Simulation summary

Crystal	Space group	System	Theory	Remark	Result
Ca2Fe2O5	#62	-	r2SCAN+U	-	shear modulus G 60 GPa; Young's modulus 158 GPa
BaMnZn2GeAs	Cmcm	-	r²SCAN	-	maximum local magnetic moment 3.94 μB; magnetisation μ0M 0.00 T; magnitude of the spin polarization at the Fermi level 0.00 %; ferromagnetic stabilization energy relative to the lowest competing magnetic order -409 meV per magnetic atom
CrMn2GeC	Cmcm	double counting: fixed, bands: r2scan, kelvin: 600	r2SCAN+DMFT at 600 K with a fixed double counting	-	smaller of the magnetic-ion shares of the valence and conduction band edge states in DMFT, taken as 0 when no gap exists or a wide band sets it 0.00 %
Ca2La2O5	#2	-	r²SCAN	-	theoretical density 5.18 g/cc; cohesive energy per atom 6.34 eV per atom
Bi2ZnTiO6	#1	-	G0W0 from r2SCAN (with r2SCAN's spin-orbit coupling added)	-	calculated minimum direct band gap (G0W0+SOC) 4.68 eV; calculated energy of the minimum direct gap above Eg in G₀W₀ with SO coupling 0.13 eV
Mg3MoN4	C2	-	r²SCAN	-	theoretical density 4.55 g/cc; cohesive energy per atom 4.63 eV per atom
Mn7OF12	#81	-	r2SCAN+U+rVV10	-	angle between moments on the nearest non-collinearly aligned neighbours 76 degrees; magnetisation μ₀M with spins free to rotate 0.00 T; net magnetic moment per magnetic atom with unconstrained spin directions 0.00 μB
Rb2K2ZrPo4	#19	-	r2SCAN+rVV10	-	theoretical density 5.11 g/cc; energy above the lowest-energy combination of other phases -18 meV/atom; cohesive energy per atom 3.17 eV per atom
LiAsN2	#122	(111) surface plane	r²SCAN	may be polar	specific surface energy 1.62 J/m²
Hf3Ti2Co2Pd13	#12	-	r²SCAN	-	theoretical density 11.75 g/cc; energy above the lowest-energy combination of other phases 62 meV/atom; cohesive energy per atom 5.23 eV per atom; total DOS at the Fermi energy 0.37 per eV per atom
AgCuPdO2	P2	-	r²SCAN	-	formation enthalpy -0.54 eV per atom
AlGeTaO6	#163	-	r2SCAN+U	-	calculated lowest direct bandgap 3.69 eV